Calculated properties

[r2SCAN+rVV10] (100)-oriented Si0.5Ge0.5 with a 2×1 surface whose dimer atoms each carry one Cl, etch step (*Ge)(*Si)(*SiCl)GeCl + H(g) → (*Ge)(*SiCl)GeHCl + *Si• (H• breaking the Ge-Si back bond, from the Ge side), at a site with one Ge that starts bonded to Cl at 2.16, Si at 2.41, Si at 2.47 and Ge at 2.44 Å, whose 2.41 Å bond breaks, 1.22 nm² cell (remark: not checked against measurements; one random arrangement of the alloy; other bonds change too): product energy relative to the separated reactants = -0.91 eV
[r2SCAN+rVV10//rev-vdW-DF2] N loss from adsorbed N2O to give NO* and N* on Rh(111) after preadsorption of 1.9 C5H5 per nm², 1.57 nm² surface supercell (remark: not checked against measurements; the slab's lower magnetic state isn't used): energy of reaction with all species adsorbed separately = -1.97 eV
[r2SCAN+rVV10] α-quartz SiO2(10-10) with 7.6 vicinal silanols per 100 Å², etch step (*O)2SiF2 + HF(g) + NH3(g) → (*O)SiF3 + *OH + NH3(g) (HF breaking the Si-O back bond, with NH3 as the proton's relay; once the site has reacted with 1 HF), 1.31 nm² supercell (remark: not checked against measurements): reaction energy ΔEr (free reactants → free products) = -0.17 eV, reaction energy E_rxn (separated reactants to separated products, best of the sites sampled) = -0.63 eV, energy of reaction from infinitely separated reactants to surface-bound products prior to desorption = -0.84 eV
[r2SCAN on r2SCAN+rVV10 geometries] porous OSG (SiCOH) with CH3/Si = 2/3 (Si27C18O45H54 cell), reaction Si-O + H2S → Si-SH + H-O of one molecule with one Si-O bond, single typical site: bond length 1.61 Å, Si under attack with 4 O neighbors, departing O with 2 Si neighbors and a bond angle of 149° (remark: the same calculation in r2SCAN+rVV10 missed its lab check on reaction energies; the glass is a bond-switching model): ΔE_rxn (vs. free molecule + empty glass, negative = favourable) = 1.29 eV
[rev-vdW-DF2 on r2SCAN+rVV10 geometries] BPSG dielectric containing three boron and two phosphorus atoms per 14 silicon atoms (represented by Si28B6P4O75), reaction Si-O + H2S → Si-SH + H-O of one molecule with one Si-O bond, single typical site: bond length 1.62 Å, Si under attack with 4 O neighbors, departing O with 2 Si neighbors and a bond angle of 136° (remark: the same calculation in r2SCAN+rVV10 missed its lab check on reaction energies; the glass is a bond-switching model): ΔE_rxn (vs. free molecule + empty glass, negative = favourable) = 1.14 eV
[r2SCAN+rVV10//rev-vdW-DF2] *AlH(CH3) → *Al(CH3) + *H on Ni2Al3(10-11) (Al-terminated) (remark: this method puts whole depositions too far uphill): energy of reaction with all species adsorbed separately = -0.17 eV
[r2SCAN+rVV10] InGaZnO4 with an amorphous structure, reaction In-O + HCl → In-Cl + H-O of one molecule with one In-O bond, representative site with a 2.15 Å In–O bond, target In bound to 5 O, leaving O bound to 1 Ga, 1 Zn and 2 In inclined at 105°, 106° and 120° to the bond (remark: this method missed its lab check on reaction energies; a learned potential made the glass; other bonds change too; the search is unsure in glasses with a metal; the molecule falls apart with no barrier): ΔE_rxn (vs. free molecule + empty glass, negative = favourable) = 0.88 eV
[RPBE//r2SCAN+rVV10] clean β-Si3N4(0001) surface, etch step *Si + *NH2 + HBr(g) → *Si-Br + NH3(g) (HBr turning NH2 into NH3; once the site has reacted with 2 HBr), 1.50 nm² supercell (remark: not checked against measurements; a ligand bridges two atoms, which the equation doesn't show; the surface is metastable, as it has a lower form): reaction energy ΔEr (free reactants → free products) = -0.28 eV
[RPBE//rev-vdW-DF2] the reaction CH3OH* → CH2OH* + H* on Ru(0001) precovered with 1.9 chd per nm², 1.59 nm² cell, chd: 1,3-cyclohexadiene (remark: not checked against measurements): energy of reaction with all species adsorbed separately = 0.04 eV
[HSE06-D3(BJ)//r2SCAN+rVV10 with a CCSD(T) cluster correction] Si(110), with one F on each top Si atom, etch step Br(g) → Br (on the site's own Si), with the surface's Si-Si parted (the first reaction of Br• near the Si-Si chain bond of (*Si)(*SiF)SiF2; once the site has reacted with 1 F2), 1.25 nm² cell (remark: not checked against measurements; without the halogen atom's spin-orbit coupling): reaction energy relative to the separated reactants = -1.57 eV
[r2SCAN+rVV10] amorphous Ta2O5 with 4.7 OH per nm², reaction O-H* + Hf(NEtMe)4 → O-Hf(NEtMe)3* + HNEtMe (first ligand exchange), 1.27 nm² cell (remark: not checked against measurements; one patch of a glass that a learned potential made): reaction energy after byproduct desorption, relative to the separated reactants = -2.26 eV, ΔE from infinitely separated reactants to infinitely separated products for the best of the sites tested = -2.42 eV, net energy change for adsorption plus surface reaction, starting from separated reactants and excluding product desorption = -3.16 eV, energy cost of releasing the product molecule from the surface into the gas phase = 0.90 eV
[r2SCAN on r2SCAN+rVV10 geometries] amorphous La2O3, reaction La-O + H2O → La-OH + H-O of one molecule with one La-O bond, at one 2.35 Å bond picked as typical, with the attacked La bonded to 6 O, and the leaving O to 4 La at angles of 92°, 100° and 159° to the bond (remark: the same calculation in r2SCAN+rVV10 missed its lab check on reaction energies; a learned potential made the glass; other bonds change too; the search is unsure in glasses with a metal; the molecule splits at another bond first; the attacked bond doesn't fully break): ΔE_rxn (vs. free molecule + empty glass, negative = favourable) = -1.49 eV
[r2SCAN+rVV10//rev-vdW-DF2] the reaction HCOOH* → COOH* + H* on Ir(111) precovered with 1.9 (MeCp) per nm², 1.61 nm² cell (remark: not checked against measurements): energy of reaction with all species adsorbed separately = -0.99 eV
[r2SCAN on r2SCAN+rVV10 geometries] H12Si108 model of a-Si:H with 10% H, reaction Si-H + CH3OH → Si-OCH3 + H2 of one molecule with one Si-H bond, lowest located in a site search for this bond type (remark: the same calculation in r2SCAN+rVV10 missed its lab check on reaction energies; a learned potential made the glass; some cells of the glass have a lower form): energy of reaction (referenced to the free gas and pristine glass, with the byproduct desorbed to the gas phase, negative when favorable) = -0.52 eV
[r2SCAN+rVV10] GaN(0001) with three Cl for every four top Ga atoms, ligand transfer Cl* + Al(CH3)3 → CH3* + AlCl(CH3)2, which hands CH3 to a top Ga atom (originally bonded to 3 N and 2 Cl), surface unit cell of 1.05 nm² (remark: not checked against measurements; other bonds change too; the polar slab has an unscreened field): reaction energy ΔE = E(separated products) − E(separated reactants) = -0.60 eV, reaction energy of the product desorption step = 0.45 eV
[r2SCAN+rVV10] Ge(110), with one H on each top Ge atom, etch step (*Ge)(*GeH)2Ge• + SF4(g) → (*Ge)(*GeH)2GeF + SF3(g) (the dangling bond taking F from SF4), 1.36 nm² cell (remark: not checked against measurements; a structure isn't fully relaxed): reaction energy ΔEr (free reactants → free products) = -0.80 eV, energy required to desorb the volatile reaction product = 0.31 eV
[rev-vdW-DF2] reaction Si3H8* → SiH3SiHSiH3* + H* on Si-terminated MnP-type RhSi(011) (axes b < a < c) precovered with 4.4 CH2CHCH2 per nm², 1.58 nm² surface supercell (remark: not checked against measurements; the layer rearranges into a higher form than its reference, and a lower one may exist; a pose with a barely broken bond is lower; an adsorbed state may be short-lived): energy of reaction with all species adsorbed separately = -0.43 eV
[RPBE//rev-vdW-DF2] the reaction SiH4* → SiH3* + H* on Si-terminated tetragonal MoSi2(112) precovered with 2.4 (CH3)3CN per nm², 1.65 nm² cell (remark: not checked against measurements): energy of reaction with all species adsorbed separately = -0.39 eV
[RPBE//rev-vdW-DF2] adsorbed AlH(CH3)I → adsorbed AlH(CH3) + adsorbed I on θ-CuAl2(101) with Al/Cu termination (remark: this method puts whole depositions too far uphill): energy of reaction with all species adsorbed separately = -0.14 eV
[r2SCAN+rVV10//rev-vdW-DF2] the reaction SiICH3* → CH3* + SiI* on Si/Ti-terminated C54-TiSi2(131) (axes a < b < c) (remark: not checked against measurements): energy of reaction with all species adsorbed separately = -0.40 eV
[r2SCAN+rVV10//rev-vdW-DF2] the reaction HCHO* → HCO* + H* on Mo(110) precovered with 2.3 (Cp) per nm², 1.75 nm² cell (remark: not checked against measurements): energy of reaction with all species adsorbed separately = -0.49 eV
[RPBE//r2SCAN+rVV10] otherwise clean GaSb(110) surface, reaction In(CH3)2* → InCH3* + CH3* (decomposition of an adsorbed fragment; the group's CH3 moves to a surface Ga atom that is three or more bonds from its site, and its In atom bonds to a surface Ga atom that is bonded to its site) at two bonded surface atoms (Ga-CH3 and Sb-In(CH3)2), surface cell area 1.58 nm² (remark: not checked against measurements; the surface rearranged as it relaxed): reaction energy = -0.03 eV, best-site reaction energy to the product, among the sites sampled = -0.18 eV
[rev-vdW-DF2] reaction cyclo[C(CH)CHCHCHCH]* → cyclo[C(C)CHCHCHCH]* + H* on Si-terminated HfSi(210) (axes b < c < a) (remark: not checked against measurements): energy of reaction with all species adsorbed separately = 0.24 eV
[rev-vdW-DF2 on r2SCAN+rVV10 geometries] a-SiC:H (42 at.% H, Si40C44H60), reaction Si-C + HCl → Si-Cl + H-C of one molecule with one Si-C bond, average of 3 typical bonds (remark: the same calculation in r2SCAN+rVV10 missed its lab check on reaction energies; the glass is a bond-switching model; many such bonds gave no path): ΔE_rxn (vs. free molecule + empty glass, negative = favourable) = 0.90 eV
[r2SCAN+rVV10//rev-vdW-DF2] SiH2Cl2* → SiH2Cl* + Cl* on Si-terminated CoSi2(111) with 9.0 Cl nm⁻² preadsorbed, 1.12 nm² surface supercell (remark: not checked against measurements; the surface itself rearranges; the layer rearranges into a higher form than its reference, and a lower one may exist; may include a further rebuilding of the surface): energy of reaction with all species adsorbed separately = 1.55 eV
[rev-vdW-DF2] H2* → 2 H* on Si-terminated tetragonal WSi2(112) with 9.6 N atoms per nm² preadsorbed, 1.24 nm² surface supercell (remark: not checked against measurements; the surface itself rearranges; the layer rearranges into a lower form than its reference; the layer has a lower arrangement that the search missed; may include a further rebuilding of the surface): energy of reaction with all species adsorbed separately = -2.72 eV
[r2SCAN+rVV10] amorphous SnO2, reaction Sn-O + H2O → Sn-OH + H-O of one molecule with one Sn-O bond, at one 1.93 Å bond picked for a low transition state, with the attacked Sn bonded to 5 O, and the leaving O to 2 Sn at an angle of 128° to the bond (remark: this method missed its lab check on reaction energies; a learned potential made the glass; other bonds change too; the search is unsure in glasses with a metal; the attacked bond doesn't fully break): ΔE_rxn (vs. free molecule + empty glass, negative = favourable) = -1.53 eV
[optB88-vdW//rev-vdW-DF2] Si2H6* → 2 SiH3* on Si-terminated TaSi2(10-12) with 11.8 nm⁻² of preadsorbed Si, 1.53 nm² surface supercell (remark: not checked against measurements): energy of reaction with all species adsorbed separately = -1.26 eV
[RPBE//rev-vdW-DF2] reaction Me-amd* + HI* → HMe-amd* + I* on Co(0001), HMe-amd: N,N'-dimethylacetamidine, Me-amd: N,N'-dimethylacetamidinate (remark: not checked against measurements): energy of reaction with all species adsorbed separately = -1.44 eV
[RPBE//rev-vdW-DF2] CHCCHCHCHC* → CCHCHCHCC* + H* on Al/Ru-terminated RuAl(110) (remark: not checked against measurements): energy of reaction with all species adsorbed separately = 0.08 eV
[rev-vdW-DF2//r2SCAN+rVV10] 4H-SiC(0001):H surface, reaction Cl(g) + H* → HCl(g) (abstraction by a radical) at a surface Si atom, 0.98 nm² surface cell (remark: not checked against measurements): reaction energy after byproduct desorption, relative to the separated reactants = -0.71 eV, net energy change for adsorption plus surface reaction, starting from separated reactants and excluding product desorption = -0.99 eV, energy cost of releasing the product molecule from the surface into the gas phase = 0.28 eV
[rev-vdW-DF2] reaction CH3C(C)C(C)CH3* → 2 CH3CC* on Ru/Si-terminated CsCl-type RuSi(110) precovered with 14.4 Si per nm², 0.97 nm² surface supercell (remark: not checked against measurements; the surface itself rearranges; the layer rearranges into a higher form than its reference, and a lower one may exist): energy of reaction with all species adsorbed separately = 1.25 eV